Simulation summary

r2SCAN+rVV10, against HSE06's band edges gives Cu on Zn's site in CdZnTe2 (I-42d) an acceptor ionization energy of 0.17 eV and a min(ET − EV, EC − ET) for the deepest defect level of 0.17 eV.
r2SCAN, against HSE06's band edges predicts that a Ga-for-Si substitution in α-O4SiZn2 has an acceptor ionization energy of 1.88 eV, a min(ET − EV, EC − ET) for the deepest defect level of 1.88 eV, a defect luminescence band maximum of 1.95 eV and a classical energy barrier to non-radiative capture at the defect of 0.95 eV.
r2SCAN, against HSE06's band edges predicts that interstitial O in GeO (P212121) has an acceptor ionization energy of 1.11 eV and a min(ET − EV, EC − ET) for the deepest defect level of 0.53 eV.
r2SCAN+rVV10, against HSE06's band edges gives a Mn-for-Ga substitution in monoclinic AgGaSTe (No. 9) an acceptor ionization energy of 0.51 eV and a min(ET − EV, EC − ET) for the deepest defect level of 0.51 eV.
r2SCAN, against HSE06's band edges gives a Ga-for-Ti substitution in monoclinic O6Si2Ti (No. 15) an acceptor ionization energy of 1.85 eV and a min(ET − EV, EC − ET) for the deepest defect level of 1.85 eV.
r2SCAN, against HSE06's band edges predicts that a Sr-for-Tm substitution in monoclinic S3Tm2 (No. 11) (remark: 4f levels left out) has an acceptor ionization energy of 0.20 eV and a min(ET − EV, EC − ET) for the deepest defect level of 0.20 eV.
a hydrogen-like model (on r2SCAN+rVV10's band mass) predicts that interstitial N in BiSbTe3 (R3m) (remark: a hydrogen-like estimate) has an acceptor ionization energy of 0.00 eV.
a hydrogen-like model (on r2SCAN+rVV10's band mass) predicts that the Ag vacancy in monoclinic Ag2O2Pb (No. 15) (remark: a hydrogen-like estimate) has an acceptor ionization energy of 0.10 eV and a min(ET − EV, EC − ET) for the deepest defect level of 0.10 eV.